compound  symmetry  case  method  result
InGaZnO4  R3m, #160  -  PBEsol  softest optical mode frequency at q = 0 (negative if unstable) 86.61 1/cm
HgBe3S4  Pm, #6  at 4.5 GPa  PBEsol  softest optical mode frequency at q = 0 (negative if unstable) 37.40 1/cm; direction-averaged optical dielectric constant 6.594; polarization-averaged long-wavelength refractive index 2.568
TaMoCo2  Cmmm  -  PBE  softest optical mode frequency at q = 0 (negative if unstable) 57.26 1/cm
Zr5Al2C3  R-3m  -  PBEsol  softest optical mode frequency at q = 0 (negative if unstable) 61.04 1/cm
L12 Ni3Mn  -  -  PBEsol  softest optical mode frequency at q = 0 (negative if unstable) 220.9 1/cm
CuAu-ordered Ga0.5In0.5P  -  -  PBEsol  softest optical mode frequency at q = 0 (negative if unstable) 78.49 1/cm
FePd3Co3Al  P-4m2, #115  -  EAM (force field)  softest optical mode frequency at q = 0 (negative if unstable) 108.3 1/cm
YTaO4  I41md  -  SevenNet-0 (machine-learned potential)  softest optical mode frequency at q = 0 (negative if unstable) 68.31 1/cm